According to HSEsol, Cr substituting for Mo (6-fold site) in HfMoCN in P31m (11.1% Cr) has a density of states within about 0.4 eV of the Fermi level of 0.303 states/eV per atom.
At the r2SCAN level, vanadium at the Nb position (site 2 of 2) in Nb2Mo2CN3 in P3m1 (12.5% V doping) shows a density of states within about 0.4 eV of the Fermi level of 0.420 states/eV per atom.
According to HISS, F at the N position (site 2 of 3) in Nb3CN2 in P-6m2 (substituted fraction x = 1/16) has a density of states within about 0.4 eV of the Fermi level of 0.251 states/eV per atom.
At the rMGGAC level, a neutral As vacancy (next to 3 Ir and 6 Zr) in ZrIrAs in P31m (27-atom cell) shows a density of states within about 0.4 eV of the Fermi level of 0.525 states/eV per atom.